Computed values

compound & symmetry & case & theory & result \\
\hline
MoSeS & P63mc & carriers: holes & PBEsol, with HSE06's band energies & acoustic-phonon contribution to the hole resistivity, to the nearest 5% 55 %; hole DOS effective mass from the HSE06 band structure 0.70 m_e \\
Ga2SiTe & I-42d & carriers: holes & PBEsol, with HSE06's band energies & acoustic-phonon contribution to the hole resistivity, to the nearest 5% 10 %; hole DOS effective mass from the HSE06 band structure 0.29 m_e \\
In7AlP8 & F-43m & - & PBEsol, with HSE06's band energies & acoustic-phonon contribution to the hole resistivity, to the nearest 5% 20 %; hole transport relaxation time τh 54 fs; hole mobility μh along the most favorable axis, calculated with full matrix elements 150 cm2/V·s; magnitude of the Seebeck coefficient at a hole concentration of 10¹⁸ cm⁻³ in that model 460 uV/K; hole DOS effective mass from the HSE06 band structure 1.03 m_e; weighted hole mobility μ(m*_DOS/me)^(3/2) 160 cm2/V·s \\
SiP & P42/m & carriers: holes & PBEsol, with HSE06's band energies & acoustic-phonon contribution to the hole resistivity, to the nearest 5% 0.00 %; hole DOS effective mass from the HSE06 band structure 0.46 m_e \\
SnGeO3 & R-3 & carriers: holes & PBEsol, with HSE06's band energies & acoustic-phonon contribution to the hole resistivity, to the nearest 5% 10 %; hole DOS effective mass from the HSE06 band structure 0.62 m_e \\
Ga4Si2As2TeSe3 & P3m1 & carriers: holes & PBEsol, with HSE06's band energies & acoustic-phonon contribution to the hole resistivity, to the nearest 5% 15 %; hole DOS effective mass from the HSE06 band structure 0.46 m_e \\
AgMgBeAlTe4 & I-4 & carriers: holes & PBEsol, with HSE06's band energies & acoustic-phonon contribution to the hole resistivity, to the nearest 5% 10 %; hole DOS effective mass from the HSE06 band structure 0.70 m_e \\
MoS2 & P63/mmc & carriers: holes & PBEsol, with HSE06's band energies & acoustic-phonon contribution to the hole resistivity, to the nearest 5% 70 %; hole DOS effective mass from the HSE06 band structure 0.63 m_e \\
HfI2 & P63/mmc & carriers: holes & PBEsol, with HSE06's band energies & acoustic-phonon contribution to the hole resistivity, to the nearest 5% 45 %; hole DOS effective mass from the HSE06 band structure 0.58 m_e \\
chalcopyrite CdSiP2 & - & carriers: holes & PBEsol, with HSE06's band energies & acoustic-phonon contribution to the hole resistivity, to the nearest 5% 10 %; hole DOS effective mass from the HSE06 band structure 0.43 m_e \\
Ga2AlP3 & P3m1 & - & PBEsol, with HSE06's band energies & acoustic-phonon contribution to the hole resistivity, to the nearest 5% 20 %; hole transport relaxation time τh 63 fs; μp ∥ c (uniaxial crystal) 130 cm2/V·s; hole mobility μh along the most favorable axis, calculated with full matrix elements 230 cm2/V·s; magnitude of the Seebeck coefficient at a hole concentration of 10¹⁸ cm⁻³ in that model 450 uV/K; hole DOS effective mass from the HSE06 band structure 0.87 m_e \\
InAlSb2 & I-42d & carriers: holes & PBEsol, with HSE06's band energies & acoustic-phonon contribution to the hole resistivity, to the nearest 5% 20 %; hole DOS effective mass from the HSE06 band structure 0.50 m_e \\
TmAgPo2 & P-3m1 & carriers: holes & PBEsol, with HSE06's band energies & acoustic-phonon contribution to the hole resistivity, to the nearest 5% 10 %; hole DOS effective mass from the HSE06 band structure 0.58 m_e \\
ZnSe & P4/nmm & carriers: both & PBEsol, with HSE06's band energies & acoustic-phonon contribution to the hole resistivity, to the nearest 5% 5 %; hole DOS effective mass from the HSE06 band structure 0.69 m_e \\
AgMg2AlTe4 & I-42m & carriers: holes & PBEsol, with HSE06's band energies & acoustic-phonon contribution to the hole resistivity, to the nearest 5% 5 %; hole DOS effective mass from the HSE06 band structure 0.79 m_e \\
CdZnTe2 & P-4m2 & carriers: holes & PBEsol, with HSE06's band energies & acoustic-phonon contribution to the hole resistivity, to the nearest 5% 5 %; hole DOS effective mass from the HSE06 band structure 0.38 m_e \\
ZnBe3Te4 & I-42m & carriers: holes & PBEsol, with HSE06's band energies & acoustic-phonon contribution to the hole resistivity, to the nearest 5% 10 %; hole DOS effective mass from the HSE06 band structure 0.47 m_e \\
WBSe2S & P3m1 & carriers: holes & PBEsol, with HSE06's band energies & acoustic-phonon contribution to the hole resistivity, to the nearest 5% 60 %; hole DOS effective mass from the HSE06 band structure 0.59 m_e \\
Be5Te4S & I-4 & carriers: holes & PBEsol, with HSE06's band energies & acoustic-phonon contribution to the hole resistivity, to the nearest 5% 20 %; hole DOS effective mass from the HSE06 band structure 0.52 m_e \\